crystal  system  functional  remark  result
amorphous SiO2  one Ne atom, at one cell's bottleneck, in a ring of 7 Si and 7 O atoms, centred 2.05 Å from the nearest atom of the undisturbed glass, closest contact Ne to O 2.49 Å, at the transition state  r2SCAN+rVV10  a learned potential made the glass  harmonic wavenumber of the guest with the glass held still (highest mode) 240 cm-1; harmonic wavenumber of the guest with the glass held still (2nd highest mode) 120 cm-1
amorphous Si42C10O64 cell representing H-free SiOC with 9 at.% C  one Kr atom, transition state with closest guest–host pair Kr···O at 2.65 Å, in one cell's bottleneck, bounded by a ring of 7 Si plus 7 O and centred 2.28 Å from the nearest atom of the glass without the guest  r2SCAN+rVV10  the glass is a bond-switching model  harmonic wavenumber of the guest with the glass held still (highest mode) 190 cm-1; harmonic wavenumber of the guest with the glass held still (2nd highest mode) 130 cm-1
porous low-k organosilicate glass (SiCOH) with two methyl groups per three Si atoms (simulated as Si27C18O45H54)  one CH4 molecule, one cell's bottleneck site, center-to-nearest-atom distance 2.66 Å in the unperturbed glass, closest contact pair H/H at 2.25 Å, evaluated at the saddle point  r2SCAN+rVV10  the glass is a bond-switching model; one of the path's saddles is unconfirmed, so the barrier may be too low  harmonic wavenumber of the guest with the glass held still (7th highest mode) 1320 cm-1; harmonic wavenumber of the guest with the glass held still (8th highest mode) 1310 cm-1; harmonic wavenumber of the guest with the glass held still (9th highest mode) 1310 cm-1; harmonic wavenumber of the guest with the glass held still (10th highest mode) 160 cm-1; harmonic wavenumber of the guest with the glass held still (11th highest mode) 120 cm-1
amorphous SiO2 with one OH group to six Si (modelled as Si36O75H6)  one CH4 molecule, at one cell's lowest site, centred 3 Å from the nearest atom of the undisturbed glass, closest contact H to O 2.53 Å, at rest  r2SCAN+rVV10  the glass is a bond-switching model  harmonic wavenumber of the guest with the glass held still (13th highest mode) 150 cm-1; harmonic wavenumber of the guest with the glass held still (14th highest mode) 100 cm-1; harmonic wavenumber of the guest with the glass held still (15th highest mode) 100 cm-1
amorphous organosilicate dielectric (SiCOH) averaging 0.33 methyl groups per silicon atom (simulated as Si30C10O55H30)  one CO2 molecule, at the saddle point of the hop through one cell's limiting aperture, centered 2.33 Å from the closest atom of the undeformed glass, nearest contact O–H 2.23 Å  r2SCAN+rVV10  the glass is a bond-switching model  harmonic wavenumber of the guest with the glass held still (highest mode) 2410 cm-1; harmonic wavenumber of the guest with the glass held still (2nd highest mode) 1350 cm-1; harmonic wavenumber of the guest with the glass held still (3rd highest mode) 640 cm-1; harmonic wavenumber of the guest with the glass held still (4th highest mode) 630 cm-1; harmonic wavenumber of the guest with the glass held still (5th highest mode) 150 cm-1; harmonic wavenumber of the guest with the glass held still (6th highest mode) 90 cm-1
amorphous hydrogenated silicon nitride (SiN:H) with 20 atomic percent hydrogen (simulation cell Si44N62H26)  one CO2 molecule, static geometry at the minimum-energy site of one simulation cell, centre 2.61 Å from the closest atom of the guest-free glass, closest contact O···H = 2.14 Å  r2SCAN+rVV10  the glass is a bond-switching model; for the intact gas, which may also react with the glass  harmonic wavenumber of the guest with the glass held still (highest mode) 2410 cm-1; harmonic wavenumber of the guest with the glass held still (2nd highest mode) 1360 cm-1; harmonic wavenumber of the guest with the glass held still (3rd highest mode) 620 cm-1; harmonic wavenumber of the guest with the glass held still (4th highest mode) 620 cm-1; harmonic wavenumber of the guest with the glass held still (5th highest mode) 110 cm-1; harmonic wavenumber of the guest with the glass held still (6th highest mode) 80 cm-1
hydrogenated amorphous carbon (a-C:H, 36 at.% H, C96H54 cell)  one He atom, static geometry at the minimum-energy site of one simulation cell, centre 2.48 Å from the closest atom of the guest-free glass, closest contact He···H = 2.50 Å  r2SCAN+rVV10  the glass is a bond-switching model  harmonic wavenumber of the guest with the glass held still (highest mode) 180 cm-1; harmonic wavenumber of the guest with the glass held still (2nd highest mode) 120 cm-1
fluorinated silicate glass (SiOF) containing 7 at.% F (Si36F8O68 cell)  one Xe atom, static geometry at the minimum-energy site of one simulation cell, centre 2.98 Å from the closest atom of the guest-free glass, closest contact Xe···F = 3.19 Å  r2SCAN+rVV10  the glass is a bond-switching model  harmonic wavenumber of the guest with the glass held still (highest mode) 70 cm-1; harmonic wavenumber of the guest with the glass held still (2nd highest mode) 60 cm-1; harmonic wavenumber of the guest with the glass held still (3rd highest mode) 30 cm-1
phosphosilicate glass with one P to eight Si (modelled as Si32P4O74)  one Cl2 molecule, at one cell's lowest site, centred 3.07 Å from the nearest atom of the undisturbed glass, closest contact Cl to O 3.00 Å, at rest  r2SCAN+rVV10  the glass is a bond-switching model  harmonic wavenumber of the guest with the glass held still (highest mode) 550 cm-1; harmonic wavenumber of the guest with the glass held still (2nd highest mode) 110 cm-1; harmonic wavenumber of the guest with the glass held still (3rd highest mode) 100 cm-1; harmonic wavenumber of the guest with the glass held still (4th highest mode) 80 cm-1; harmonic wavenumber of the guest with the glass held still (5th highest mode) 60 cm-1; harmonic wavenumber of the guest with the glass held still (6th highest mode) 50 cm-1
amorphous organosilicate dielectric (SiCOH) with a CH2 bridge fraction of 0.25 (model composition Si32C16O48H32)  one CH4 molecule, saddle point at one simulation cell's bottleneck, Si11C5O6 ring, centered 1.43 Å from the closest atom of the pristine glass, closest contact H···H = 1.79 Å  r2SCAN+rVV10  the glass is a bond-switching model  harmonic wavenumber of the guest with the glass held still (13th highest mode) 240 cm-1; harmonic wavenumber of the guest with the glass held still (14th highest mode) 130 cm-1
amorphous Si4O5N2  one NH3 molecule, at one cell's bottleneck, in a ring of 7 Si, 2 N and 5 O atoms, centred 1.79 Å from the nearest atom of the undisturbed glass, closest contact N to Si 1.80 Å, at the transition state  r2SCAN+rVV10  a learned potential made the glass; bonds of the glass change  harmonic wavenumber of the guest with the glass held still (7th highest mode) 980 cm-1; harmonic wavenumber of the guest with the glass held still (8th highest mode) 920 cm-1; harmonic wavenumber of the guest with the glass held still (9th highest mode) 700 cm-1; harmonic wavenumber of the guest with the glass held still (10th highest mode) 390 cm-1; harmonic wavenumber of the guest with the glass held still (11th highest mode) 240 cm-1
H-containing amorphous SiOCN (11 at.% H, simulated as Si40O40N18C10H14)  one NH3 molecule, at one cell's bottleneck, in a ring of 8 Si, 2 C, 1 N and 5 O atoms, centred 2.22 Å from the nearest atom of the undisturbed glass, closest contact H to N 1.91 Å, at the transition state  r2SCAN+rVV10  the glass is a bond-switching model  harmonic wavenumber of the guest with the glass held still (highest mode) 3570 cm-1; harmonic wavenumber of the guest with the glass held still (2nd highest mode) 3520 cm-1; harmonic wavenumber of the guest with the glass held still (3rd highest mode) 3450 cm-1; harmonic wavenumber of the guest with the glass held still (4th highest mode) 1690 cm-1; harmonic wavenumber of the guest with the glass held still (5th highest mode) 1630 cm-1; harmonic wavenumber of the guest with the glass held still (6th highest mode) 1220 cm-1